1. orthorhombic Ta₂Pt₂SiGe (Pmn2₁, no. 31): HISS+SOC DOS within ~0.4 eV of EF 0.389 states/eV per atom
2. Sr3Cu4As4 (P-3m1), neutral Sr vacancy (site 2 of 2), 33-atom cell: r2SCAN DOS within ~0.4 eV of EF 0.401 states/eV per atom
3. tetragonal TiTa₂NbC₄ (titanium tantalum niobium carbide) (P4/mmm, no. 123): r2SCAN-L DOS within ~0.4 eV of EF 0.327 states/eV per atom
4. tetragonal Zr₃Sb₄ (zirconium antimonide) (I4/mmm, no. 139), substitutional silicon impurity at the antimony site (next to 4 Sb and 6 Zr), 5% Si doping: LDA DOS within ~0.4 eV of EF 0.555 states/eV per atom
5. orthorhombic YRhGe (yttrium rhodium germanide) (Pnma, no. 62), neutral vacant germanium site, 24-site supercell: PBEsol DOS within ~0.4 eV of EF 0.580 states/eV per atom
6. trigonal Hf₃PdNiAuAl₃ (P3, no. 143), neutral gold-on-aluminum antisite defect, 27-site supercell: rMS-RPBEl DOS within ~0.4 eV of EF 0.562 states/eV per atom
7. triclinic Ca₂Ru₃O₈ (calcium ruthenium oxide) (P1, no. 1), substitutional fluorine impurity at the oxygen site (site 7 of 8), substituted fraction x = 1/16: PBEsol (remark: doubtful: the moment doesn't fit the electron count, so bands are partly filled on this k-mesh) DOS within ~0.4 eV of EF 0.537 states/eV per atom, spin polarization around the Fermi energy -7.07 %, total magnetic moment per cell 2.012 Bohr magnetons, maximum atom-resolved spin moment 0.888 Bohr magnetons
8. Y6Ge2Se3S (P-1): LDA DOS within ~0.4 eV of EF 0.293 states/eV per atom
9. cubic Sc₂PtPd intermetallic (Fm3̄m, no. 225): HSE06 DOS within ~0.4 eV of EF 0.479 states/eV per atom
10. Hf4ZrTiN6 (P3): r2SCAN+SOC DOS within ~0.4 eV of EF 0.268 states/eV per atom
11. tetragonal Pt₄NiAu intermetallic (P4/mmm, no. 123), neutral vacant platinum site (next to 4 Au and 8 Pt), 24-site supercell: r2SCAN DOS within ~0.4 eV of EF 0.878 states/eV per atom, spin polarization around the Fermi energy -20.76 %, total magnetic moment per cell 7.71 Bohr magnetons, maximum atom-resolved spin moment 1.132 Bohr magnetons
12. Fe3Si (Fm-3m), Ni substituting for Si, 1 in 8: PBEsol DOS within ~0.4 eV of EF 1.043 states/eV per atom, spin polarization around the Fermi energy 11.84 %, total magnetic moment per cell 39.39 Bohr magnetons, maximum atom-resolved spin moment 2.442 Bohr magnetons